Computed values

DFT-LDA gives Zn₂C (space group Fm3̄m, cubic) a volume of 10.9 Å³ per atom.
rev-vdW-DF2 predicts that WSnSe₄ (space group Pmn2₁, orthorhombic) has a volume of 24.5 Å³ per atom.
revPBE predicts that zincblende NbN (remark: doubtful: it includes the strain energy of another functional's geometry) has an energy relative to the WC type structure of 396.9 meV/atom.
optB88-vdW gives Mg₂Pb₃Se₅ (space group I4/mmm, tetragonal) (+0.8% [100] uniaxial strain) a mean electron effective mass of 0.21 electron masses.
r²SCAN predicts that CsCu₄Se₃ (space group P4/mmm, tetragonal) has a density of states within about 0.2 eV of the Fermi level of 0.448 states/eV per atom.
PET-MAD-S 1.6 (machine-learned potential) gives ZrMoC₂ (space group R3̄m, rhombohedral) (pressure: 9 GPa) a volume of 11.2 Å³ per atom.
r²SCAN gives HfZrO4 (space group I-4m2) (+4.5% shear strain between [110] and [001]) a lowest optical phonon at the zone centre (negative if imaginary) of 131.1 cm⁻¹, a mean electronic relative permittivity of 4.002 and a long-wavelength refractive index (mean over directions) of 2.001.
GGA-PBE gives rocksalt HfN (space group Fm3̄m, cubic) a bulk modulus of 265 GPa. When it is measured, the bulk modulus is 306 GPa (rock salt).